First-principles data

LDA predicts that MnFeCo (Cmmm) (1 + 1 superlattice) has a calculated band gap of 0.00 eV.
SevenNet-0 (machine-learned potential) predicts that Ti2ZnN (Cmcm) has an energy of formation of -1.12 eV/atom.
r2SCAN gives Ca2Al4SnGe (Cmmm) a volume of 20.9 Å³/atom.
PBEsol predicts that full-Heusler VRu2Si (remark: not the ground state) has a density of states within about 0.4 eV of the Fermi level of 1.005 states/eV per atom, a spin polarisation near the Fermi level of 47.45 % and a largest spin moment on one atom of 0.799 μB.
LDA (VWN) gives Rh6IrPt (P4/mmm) (1/1 superlattice) a density of states within about 0.4 eV of the Fermi level of 1.379 states/eV per atom.
r2SCAN gives NbMnNi2 (I4/mmm) a net moment of 0.70 μB/atom.
r²SCAN+SOC predicts that MoRuSi (Pnma) has a density of states within about 0.4 eV of the Fermi level of 0.730 states/eV per atom.
PBEsol gives ordered Pd2Te0.5S0.5 (P-3m1) (2/2 superlattice) a volume of 17.3 Å³/atom.
PBEsol+DMFT predicts that MnFe3Co3Pt (Pmm2) (1 + 1 superlattice) has a largest lasting moment of a d shell in the paramagnet of 2.815 μB and a largest instantaneous moment of a d shell of 3.194 μB.
HSE06 gives Li3AgH4Se2S2 (P1) (1/1 superlattice) a hole mass (harmonic mean over directions) of 0.841 m_e.
r2SCAN gives TaMoCu3Ni3 (P3m1) (2/2 superlattice) an energy of formation of 0.10 eV/atom.
r²SCAN+rVV10 gives Pd2Ga3 (P-3m1) a density of states within about 0.4 eV of the Fermi level of 0.256 states/eV per atom.
r2SCAN predicts that AgScS2 (I-42d) has a volume of 24.2 Å³/atom.
r2SCAN gives TlAlPSb (Pmm2) an energy of formation of -0.08 eV/atom.
vdW-DF2 gives HfTiFe3As2 (R3m) (2/2 superlattice) a hole mass (harmonic mean over directions) of 0.505 m_e.
r²SCAN+D3(BJ) predicts that a sheet of SiS2 (two layers, parallel, S over S) has a binding energy of the two layers of 0.208 J/m².